Computed values

1. hexagonal 2H-WS2 (P63/mmc) with S sites 2.08% occupied by F (7.7×10²⁰ dopants/cm³), bulk layered crystal, periodic array of neutral dopants, at the undoped r2SCAN+rVV10 lattice, site symmetry m: r2SCAN+rVV10 (remark: not checked against measurements; another form is close in energy, and other methods may prefer it) mean stress-free linear lattice strain -0.089 %, c-axis lattice strain upon cell relaxation -0.069 %, lattice strain perpendicular to the c axis upon cell relaxation -0.099 %, relative change in lattice parameter per unit dopant concentration -1.16 Å^3, calculated shift in band-gap energy when only the dopants' lattice strain is included -0.002 eV